| compound | space group | functional | remark | result | lab value |
|---|---|---|---|---|---|
| Na3TaBr2F6 | P-1 | r²SCAN+rVV10 | - | energy of formation -2.90 eV/atom | - |
| Si-doped HfO2 (polar phase, isolated dopant, Δμ(O) = −1.8 eV) | - | VASP (HSE06 single points, Freysoldt) | - | relaxation energy of the first electron 1.86 eV; optical depth of the first electron 2.77 eV; correlation energy U 0.0344 eV; binding energy 0.000 eV | - |
| PbInF7 | P21/c | r²SCAN+rVV10 | - | volume 13.4 Å³/atom | - |
| KAgBr2 | P2/m | r²SCAN+rVV10 | - | density 3.92 g/cm³; cohesive energy 2.90 eV/atom | - |
| Hg2CrO5 | P-1 | r²SCAN+U | - | volume 15.3 Å³/atom | - |
| Zn-doped CuInSe2 (10^18 cm⁻³) grown at 950 °C with an anion share of 0.8 and a Cu share of 0.5 | - | VASP (PBEsol) | a lower limit | log10 of the solubility per cm³ 21.50 | - |
| CsPd2Sb2 | I4/mmm | r²SCAN+rVV10 | - | net moment 0.00 μB/atom | - |
| WZ AlAs(10-10) | - | r²SCAN+rVV10 | - | semilocal ionisation energy 5.57 eV; semilocal electron affinity 3.48 eV | AlAs (F-43m): ionisation energy 6 eV, electron affinity 3.5 eV (approximate value) |
| YCuSe2 | P2/m | DFT-r2SCAN | - | volume 23.1 Å³/atom | - |
| Ba2ScInO5 | Ima2 | DFT-r2SCAN | - | volume 16.5 Å³/atom | - |
| TaCo2Ni(111) | P4/mmm | RPBE | - | barrier to splitting gaseous N2 in RPBE 0.81 eV; barrier to splitting adsorbed N2 in RPBE 1.23 eV; transition-state energy for splitting N2 in RPBE 0.81 eV; adsorption energy of whole N2 in RPBE -0.42 eV; energy of N2's fragments side by side in RPBE 0.34 eV | - |
| GaAs with Zn impurities at 10^18.65 cm⁻³, grown at 400 °C under conditions corresponding to 0.5 on a scale from anion-poor (0) to anion-rich (1) | - | VASP (PBEsol with hybrid band edges) | - | log10 of the holes per cm³ 18.65; log10 of the compensating charge per cm³ 14.77; log10 of the solubility per cm³ 18.75; supersaturation -0.0278 eV | - |